First-principles data

DFT (PBEsol) predicts that Mn at the Fe position (site 2 of 4) in Hf-Fe-Sn compound Hf$_3$Fe$_8$Sn [No. 8] (1 out of 24) has a cell parameter a of 8.422 angstrom, a unit-cell edge length b of 4.863 angstrom, a c of 8.427 angstrom, an avg. dopant–NN distance (6 neighbors) of 2.426 angstrom and an atomic volume change ΔΩ/Ω$_0$ of 0.040 %.
DFT (PBEsol) predicts that Li6Ni2Ag [C2/m] has a cell parameter a of 7.304 angstrom, a unit-cell edge length b of 4.219 angstrom, a c of 7.851 angstrom, a density ρ of 3.664 g/cm^3, an average nearest-neighbor distance of 2.544 angstrom and a Li–neighbour distance averaged over the 14 closest atoms of 2.776 angstrom.
r2SCAN meta-GGA gives Hf substituting for Ti (site 2 of 2) in Ti2AgAl3 [P3m1] (1 in 8) a cell parameter a of 2.944 angstrom, a c of 13.55 angstrom, an avg. dopant–NN distance (12 neighbors) of 2.918 angstrom and an atomic volume change ΔΩ/Ω$_0$ of 1.573 %.
DFT (PBEsol) gives In substituting for Si in ε-FeSi [P213] (1 in 16) a cell parameter a of 4.444 angstrom, an avg. dopant–NN distance (13 neighbors) of 2.628 angstrom and an atomic volume change ΔΩ/Ω$_0$ of 2.822 %.
DFT (PBEsol) predicts that a (100) film of BaPt2Zn4 (about 8 Å thick (on the ordered crystal's own axes)) has a cell parameter a of 4.065 angstrom, a unit-cell edge length b of 7.873 angstrom, an average nearest-neighbor distance of 2.593 angstrom and a separation of the outermost nuclei along the surface normal of 7.680 angstrom.
r2SCAN meta-GGA predicts that Mn at the Ti position in titanium boride TiB$_2$ [No. 164] (1 out of 18) has a cell parameter a of 3.024 angstrom, a c of 3.221 angstrom, an avg. dopant–NN distance (12 neighbors) of 2.377 angstrom and an atomic volume change ΔΩ/Ω$_0$ of -0.099 %.
r2SCAN meta-GGA predicts that I at the Se position in Sc$_5$PSe$_4$ [No. 87] (1 out of 12) has a cell parameter a of 8.693 angstrom, a c of 5.443 angstrom, an avg. dopant–NN distance (6 neighbors) of 2.982 angstrom and an atomic volume change ΔΩ/Ω$_0$ of 2.018 %.
r2SCAN meta-GGA gives Zn substituting for Mg in CaMgP [I4/mmm] (1 in 10) a cell parameter a of 4.111 angstrom, a c of 14.96 angstrom, an avg. dopant–NN distance (8 neighbors) of 2.853 angstrom and an atomic volume change ΔΩ/Ω$_0$ of -0.689 %.
HSE06 hybrid DFT gives Sb at the Bi position in manganese bismuth niobium oxide MnBiNbO$_5$ [No. 1] (1 out of 4) a cell parameter a of 5.439 angstrom, a unit-cell edge length b of 7.122 angstrom, a c of 7.268 angstrom, an avg. dopant–NN distance (5 neighbors) of 2.190 angstrom and an atomic volume change ΔΩ/Ω$_0$ of -0.668 %.
r2SCAN meta-GGA gives the Yb-Pd-Tl compound YbPdTl [No. 157] a cell parameter a of 7.748 angstrom and a c of 3.869 angstrom.
r2SCAN meta-GGA gives the Au-In compound Au$_4$In [No. 87] a cell parameter a of 6.620 angstrom, a c of 4.151 angstrom, a density ρ of 16.48 g/cm^3, an average nearest-neighbor distance of 2.920 angstrom and a minimum interatomic distance of 2.917 angstrom.
r2SCAN meta-GGA gives the yttrium copper aluminum germanide Y$_2$Cu$_4$AlGe$_3$ [No. 115] a cell parameter a of 3.996 angstrom and a c of 10.40 angstrom.
r2SCAN meta-GGA predicts that Al at the Zn position in Ca-Au-Zn-Ga compound CaAu$_2$Zn$_2$Ga$_2$ [No. 166] (1 out of 8) has a cell parameter a of 4.351 angstrom, a c of 24.77 angstrom, an avg. dopant–NN distance (11 neighbors) of 2.894 angstrom and an atomic volume change ΔΩ/Ω$_0$ of 0.505 %.
DFT (PBEsol) gives a (010) slab of Sc-Au-Ag compound Sc$_6$Au$_5$Ag (around 7 Å thick, {110} surface in the parent cubic setting) a cell parameter a of 4.745 angstrom, a unit-cell edge length b of 6.698 angstrom, an average nearest-neighbor distance of 2.824 angstrom and a separation of the outermost nuclei along the surface normal of 4.815 angstrom.
r2SCAN meta-GGA gives Co at the Mo position in MAX-phase Mo$_2$GaC (1 out of 16) a cell parameter a of 3.058 angstrom, a c of 12.97 angstrom, an avg. dopant–NN distance (3 neighbors) of 1.941 angstrom and an atomic volume change ΔΩ/Ω$_0$ of -1.091 %.
r2SCAN meta-GGA gives Zn at the Si position (next to 6 Hf and 2 Si) in hafnium silicide HfSi$_2$ [No. 15] (1 out of 20) a cell parameter a of 3.662 angstrom, a unit-cell edge length b of 14.56 angstrom, a c of 3.653 angstrom, an avg. dopant–NN distance (8 neighbors) of 2.715 angstrom and an atomic volume change ΔΩ/Ω$_0$ of 0.273 %.
r2SCAN meta-GGA predicts that S at the N position in Hf$_3$Zr$_2$C$_4$N [No. 166] (1 out of 4) has a cell parameter a of 3.311 angstrom, a c of 40.51 angstrom, an avg. dopant–NN distance (6 neighbors) of 2.494 angstrom and an atomic volume change ΔΩ/Ω$_0$ of 2.252 %.
r2SCAN meta-GGA predicts that Cu substituting for Rh in ZrRh3B [Pm-3m] (1 in 24) has a cell parameter a of 4.108 angstrom, an avg. dopant–NN distance (2 neighbors) of 1.994 angstrom and an atomic volume change ΔΩ/Ω$_0$ of -0.123 %.
DFT (PBEsol) gives Ni substituting for Fe in MnFe2ZnN [P4/mmm] (1 in 12) a cell parameter a of 3.716 angstrom, a c of 3.697 angstrom, an avg. dopant–NN distance (2 neighbors) of 1.876 angstrom and an atomic volume change ΔΩ/Ω$_0$ of 0.265 %.
r2SCAN meta-GGA gives Ga substituting for Sn in AuIn3SnSb [Pmm2] (1 in 4) a cell parameter a of 4.630 angstrom, a unit-cell edge length b of 5.060 angstrom, a c of 6.915 angstrom, an avg. dopant–NN distance (8 neighbors) of 2.932 angstrom and an atomic volume change ΔΩ/Ω$_0$ of -2.525 %.
r2SCAN meta-GGA predicts that SrSi2 [P-3m1] has a cell parameter a of 3.977 angstrom, a c of 5.139 angstrom, a density ρ of 3.392 g/cm^3, an average nearest-neighbor distance of 2.672 angstrom and a Sr–neighbour distance averaged over the 6 closest atoms of 3.166 angstrom. As measured, SrSi2 (phase not stated) has a density of 3.35 g/cm³ (cubic).
r2SCAN meta-GGA predicts that AgBGeO4 [I-4] has a cell parameter a of 4.878 angstrom and a c of 7.042 angstrom.
r2SCAN meta-GGA gives the V-Mo compound V$_5$Mo$_2$ [No. 12] a cell parameter a of 9.116 angstrom, a unit-cell edge length b of 4.197 angstrom, a c of 5.130 angstrom, a density ρ of 7.631 g/cm^3, an average nearest-neighbor distance of 2.563 angstrom and an angle β between the conventional lattice vectors a and c of 97.93 deg.
HSE06 hybrid DFT gives InNbO4 [C2/c] a cell parameter a of 6.948 angstrom, a unit-cell edge length b of 11.15 angstrom, a c of 4.913 angstrom, a density ρ of 6.447 g/cm^3, an average nearest-neighbor distance of 1.932 angstrom and an angle β between the conventional lattice vectors a and c of 132.6 deg.